Simulation summary

Q: What does DFT-PBEsol give for P substituting for Si (site 2 of 4) in Sn2Si2Ge3 (space group Cm) (1 in 12)?
A: The lattice parameter along the a axis is 7.196 Å, the cell parameter along the b axis is 4.145 Å, the lattice constant c is 23.76 Å, the average distance from the dopant site to its 4 nearest neighbors is 2.534 Å and the atomic volume change ΔΩ/Ω0 is 0.078 %.

Q: What does MGGAC give for a neutral Ba monovacancy (next to 12 Ag and 6 Au) in orthorhombic Ba₂Au₅Ag₅ (space group No. 47) (24 atoms/cell)?
A: The electronic DOS in a window of about ±0.4 eV centered on the Fermi energy is 0.323 states/eV per atom.